We ran DFT (PBEsol) on AlRbAsH (space group P3m1) and found that its elastic constant C33 is 40.80 GPa, its elastic constant C44 is 21.56 GPa, its Poisson's ratio (Hill average) is 0.240, its longitudinal speed of sound in a polycrystal is 4.297 km/s, its transverse speed of sound in a polycrystal is 2.513 km/s and its elastic Debye temperature is 293.6 K. When Ni2YGe (space group P6_3/mmc) is calculated with DFT (PBEsol), the elastic constant C33 is 98.52 GPa, the elastic constant C44 is 42.20 GPa, the Poisson's ratio (Hill average) is 0.290, the longitudinal speed of sound in a polycrystal is 4.841 km/s, the transverse speed of sound in a polycrystal is 2.635 km/s and the elastic Debye temperature is 348.7 K. When Al6AuBa (space group P4/mmm) is calculated with DFT (PBEsol), the elastic constant C33 is 126.3 GPa, the elastic constant C44 is 43.13 GPa, the Poisson's ratio (Hill average) is 0.270, the longitudinal speed of sound in a polycrystal is 5.050 km/s, the transverse speed of sound in a polycrystal is 2.836 km/s and the elastic Debye temperature is 341.7 K. We ran HSE06 hybrid DFT on Sn2La4Ca2ON (space group I4/mmm) and found that its elastic constant C33 is 107.6 GPa, its elastic constant C44 is 50.72 GPa, its Poisson's ratio (Hill average) is 0.243, its longitudinal speed of sound in a polycrystal is 4.621 km/s, its transverse speed of sound in a polycrystal is 2.694 km/s and its elastic Debye temperature is 303.5 K. We ran r2SCAN meta-GGA on CuBa2O2F (space group R-3m) and found that its elastic constant C33 is 45.49 GPa, its elastic constant C44 is 13.76 GPa, its Poisson's ratio (Hill average) is 0.375, its longitudinal speed of sound in a polycrystal is 3.653 km/s, its transverse speed of sound in a polycrystal is 1.634 km/s and its elastic Debye temperature is 197.3 K. We ran DFT (PBEsol) on Al3In3PN5 (space group P3m1) and found that its elastic constant C33 is 256.6 GPa, its elastic constant C44 is 38.98 GPa, its Poisson's ratio (Hill average) is 0.333, its Vickers hardness (empirical estimate) is 7.586 GPa, its longitudinal speed of sound in a polycrystal is 6.244 km/s and its transverse speed of sound in a polycrystal is 3.122 km/s. When AlZn2Y4Li (space group R-3m) is calculated with DFT (PBEsol), the elastic constant C33 is 116.0 GPa, the elastic constant C44 is 26.70 GPa, the Poisson's ratio (Hill average) is 0.263, the longitudinal speed of sound in a polycrystal is 4.528 km/s, the transverse speed of sound in a polycrystal is 2.569 km/s and the elastic Debye temperature is 300.7 K. We ran DFT (PBEsol) on Cu2V2C (space group R-3m) and found that its elastic constant C33 is 248.9 GPa, its elastic constant C44 is 66.33 GPa, its Drude plasma energy (mean over directions) is 3.554 eV, its Drude plasma energy (in the basal plane) is 3.568 eV, its Drude plasma energy (along c) is 3.526 eV and its resistivity times mean free path, ρλ (mean over directions) is 10.48 10⁻¹⁶ Ω m². When Nb2ZnB6 (space group P6/mmm) is calculated with DFT (PBEsol), the elastic constant C33 is 436.9 GPa, the elastic constant C44 is 160.2 GPa, the Poisson's ratio (Hill average) is 0.221, the longitudinal speed of sound in a polycrystal is 8.801 km/s, the transverse speed of sound in a polycrystal is 5.267 km/s and the elastic Debye temperature is 834.2 K. We ran DFT (PBEsol) on Al8Ca3Ba (space group P3m1) and found that its elastic constant C33 is 94.83 GPa, its elastic constant C44 is 35.86 GPa, its Poisson's ratio (Hill average) is 0.213, its longitudinal speed of sound in a polycrystal is 5.940 km/s, its transverse speed of sound in a polycrystal is 3.589 km/s and its elastic Debye temperature is 422.0 K. When Ga2SiS (space group I-42d) is calculated with DFT (PBEsol), the elastic constant C33 is 103.6 GPa, the elastic constant C44 is 45.51 GPa, the Poisson's ratio (Hill average) is 0.280, the longitudinal speed of sound in a polycrystal is 5.522 km/s, the transverse speed of sound in a polycrystal is 3.055 km/s and the elastic Debye temperature is 363.1 K. When SbGaF6 (space group R-3) is calculated with DFT (PBEsol), the elastic constant C33 is 54.40 GPa, the elastic constant C44 is 34.08 GPa, the Poisson's ratio (Hill average) is 0.023, the longitudinal speed of sound in a polycrystal is 3.093 km/s, the transverse speed of sound in a polycrystal is 2.161 km/s and the elastic Debye temperature is 283.6 K. When Al2CuAgO4 (space group P-6m2) is calculated with DFT (PBEsol), the elastic constant C33 is 535.3 GPa, the elastic constant C44 is 26.42 GPa and the Poisson's ratio (Hill average) is 0.322. When Ag3Cu (space group P-6m2) is calculated with DFT (PBEsol), the elastic constant C33 is 202.9 GPa, the elastic constant C44 is 33.13 GPa, the Drude plasma energy (mean over directions) is 8.712 eV, the Drude plasma energy (in the basal plane) is 8.735 eV, the Drude plasma energy (along c) is 8.665 eV and the resistivity times mean free path, ρλ (mean over directions) is 8.111 10⁻¹⁶ Ω m². When Ir3Pt3V2 (space group P-6m2) is calculated with DFT (PBEsol), the elastic constant C33 is 567.4 GPa, the elastic constant C44 is 122.0 GPa, the Poisson's ratio (Hill average) is 0.305, the longitudinal speed of sound in a polycrystal is 5.207 km/s, the transverse speed of sound in a polycrystal is 2.758 km/s and the elastic Debye temperature is 380.9 K. When SnNi5Sb (space group P4/mmm) is calculated with DFT (PBEsol), the elastic constant C33 is 225.2 GPa, the elastic constant C44 is 71.96 GPa, the Poisson's ratio (Hill average) is 0.356, the longitudinal speed of sound in a polycrystal is 5.065 km/s, the transverse speed of sound in a polycrystal is 2.393 km/s and the elastic Debye temperature is 334.9 K. We ran DFT (PBEsol) on CuRh3Y2 (space group R-3m) and found that its elastic constant C33 is 245.6 GPa, its elastic constant C44 is 42.00 GPa, its Drude plasma energy (mean over directions) is 4.112 eV, its Drude plasma energy (in the basal plane) is 4.143 eV, its Drude plasma energy (along c) is 4.052 eV and its resistivity times mean free path, ρλ (mean over directions) is 11.53 10⁻¹⁶ Ω m². When Sc2Mg2Si2O (space group I4/mmm) is calculated with DFT (PBEsol), the elastic constant C33 is 141.0 GPa, the elastic constant C44 is 36.85 GPa, the Poisson's ratio (Hill average) is 0.255, the longitudinal speed of sound in a polycrystal is 7.401 km/s, the transverse speed of sound in a polycrystal is 4.245 km/s and the elastic Debye temperature is 538.5 K. When Zr2CuAs4 (space group P-4m2) is calculated with DFT-LDA, the elastic constant C33 is 145.1 GPa, the elastic constant C44 is 71.45 GPa, the Poisson's ratio (Hill average) is 0.297, the longitudinal speed of sound in a polycrystal is 5.286 km/s, the transverse speed of sound in a polycrystal is 2.839 km/s and the elastic Debye temperature is 362.6 K. When ZnYAgCa (space group P4mm) is calculated with DFT (PBEsol), the elastic constant C33 is 84.17 GPa, the elastic constant C44 is 32.27 GPa, the Drude plasma energy (mean over directions) is 3.629 eV, the Drude plasma energy (in the basal plane) is 3.899 eV, the Drude plasma energy (along c) is 3.018 eV and the resistivity times mean free path, ρλ (mean over directions) is 16.87 10⁻¹⁶ Ω m². When aluminium arsenate (space group I-4) is calculated with r2SCAN meta-GGA, the elastic constant C33 is 51.62 GPa, the elastic constant C44 is 15.14 GPa, the Poisson's ratio (Hill average) is 0.178, the longitudinal speed of sound in a polycrystal is 4.088 km/s, the transverse speed of sound in a polycrystal is 2.559 km/s and the elastic Debye temperature is 330.5 K. We ran DFT (PBEsol) on KNa2SbO4 (space group I-42m) and found that its elastic constant C33 is 32.73 GPa, its elastic constant C44 is 19.29 GPa, its Poisson's ratio (Hill average) is 0.306, its longitudinal speed of sound in a polycrystal is 4.152 km/s, its transverse speed of sound in a polycrystal is 2.194 km/s and its elastic Debye temperature is 288.0 K. When MgGa2Ge (space group P4/mmm) is calculated with DFT (PBEsol), the elastic constant C33 is 72.37 GPa, the elastic constant C44 is 12.44 GPa, the Drude plasma energy (mean over directions) is 10.28 eV, the Drude plasma energy (in the basal plane) is 9.962 eV, the Drude plasma energy (along c) is 10.89 eV and the resistivity times mean free path, ρλ (mean over directions) is 6.451 10⁻¹⁶ Ω m². We ran DFT (PBEsol) on MoTi2CN2 (space group I4/mmm) and found that its elastic constant C33 is 623.9 GPa, its elastic constant C44 is 143.9 GPa, its Poisson's ratio (Hill average) is 0.253, its longitudinal speed of sound in a polycrystal is 9.194 km/s, its transverse speed of sound in a polycrystal is 5.290 km/s and its elastic Debye temperature is 822.1 K.